Within r2SCAN meta-GGA, the point defect v(Ge)× (site 2 of 2) in α-germanium(IV) nitride (supercell of 28 atoms, under nitrogen-rich conditions) (remark: doubtful: it includes the strain energy of another functional's geometry) is found to have a formation energy E_f of 8.39 eV. The point defect v(Si)× (next to 2 Ge, 3 Si and 5 W) in W₃Ge₂Si₄ (Fmm2, No. 42) (supercell size: 27 atoms, reference: pure elements) was studied in PET-OMAD-S (machine-learned potential), where its formation energy E_f equals 2.09 eV. The point defect Nᵢ× in CrNb₃S₆ (chromium niobium sulfide) (P6₃22, No. 182) (supercell size: 40 atoms, reference: pure elements) was studied in DFT (PBEsol), where its formation energy E_f equals 1.84 eV. Within optB88-vdW, the point defect v(Ge)× (site 1 of 2) in ScGe₂NbO₈ (I4̄, No. 82) (supercell size: 24 atoms, reference: pure elements) (remark: doubtful: it includes the strain energy of another functional's geometry) is found to have a formation energy E_f of 9.55 eV. A neutral N interstitial in VMoN2 (P-3m1) (36-atom cell, from the pure elements) was studied in PET-OMAD-S (machine-learned potential), where its formation energy E_f equals 3.02 eV. A neutral Ta vacancy (site 2 of 2) in CaZrTa2O8 (C2) (24-atom cell, from the pure elements) was studied in MACE-MPA-0 (machine-learned potential), where its formation energy E_f equals 13.25 eV. A neutral Fe vacancy in FeBr3 (R-3) (under -2.4% of biaxial strain in the (0001) plane, 32-atom cell, Fe-rich) was studied in r2SCAN+rVV10 (remark: doubtful: it includes the strain energy of another functional's geometry), where its formation energy E_f equals 5.06 eV. Within DFT (PBEsol), the point defect W(Cr)× in WCr₂P₃ (tungsten chromium phosphide) (P6̄m2, No. 187) (supercell size: 24 atoms, reference: pure elements) is found to have a formation energy E_f of 0.47 eV. The point defect v(N)× (next to 1 Mo and 3 W) in ordered W₀.₅Mo₀.₅N (P3m1, No. 156) (supercell size: 36 atoms, reference: pure elements) was studied in WC (remark: doubtful: it includes the strain energy of another functional's geometry), where its formation energy E_f equals 1.75 eV. A neutral Li interstitial in Ga2Al2N3P (P3m1) (32-atom cell, from the pure elements) was studied in MACE-MPA-0 (machine-learned potential), where its formation energy E_f equals 1.01 eV. The point defect v(As)× in Ga₃P₂As (I4̄m2, No. 119) (supercell size: 30 atoms, reference: pure elements) was studied in PBE+D2 (remark: doubtful: it includes the strain energy of another functional's geometry), where its formation energy E_f equals 2.61 eV. The point defect v(O)× in TiGeO₄ (I4₁/a, No. 88) (supercell size: 24 atoms, reference: pure elements) was studied in SevenNet-0+D3(BJ) (machine-learned potential), where its formation energy E_f equals 3.61 eV. Within PET-OMat-S (machine-learned potential), the point defect v(Se)× (site 3 of 7) in ordered W₀.₇₅Mo₀.₂₅Se₁.₇₅Te₀.₂₅ (Cm, No. 8) (supercell size: 24 atoms, reference: pure elements) (remark: doubtful: it includes the strain energy of another functional's geometry) is found to have a formation energy E_f of 3.33 eV. Within revPBE, the point defect v(Hf)× in MoSi2-type HfPd₂ (+2.4% biaxial (001) strain, 27-atom supercell, Pd-rich conditions) (remark: doubtful: it includes the strain energy of another functional's geometry) is found to have a formation energy E_f of 1.93 eV. Within r2SCAN+D3(BJ), the point defect Al(As)× (next to 1 Al and 3 B) in BAl₃P₂As₂ (P3m1, No. 156) (supercell size: 32 atoms, reference: pure elements) (remark: doubtful: it includes the strain energy of another functional's geometry) is found to have a formation energy E_f of 2.11 eV. Within PET-OMAD-S (machine-learned potential), the point defect Ge(Si)× (site 2 of 3) in ordered Ge₀.₁₂₅Si₀.₈₇₅ (R3, No. 146) (supercell of 32 atoms, under silicon-rich conditions) is found to have a formation energy E_f of -0.93 eV.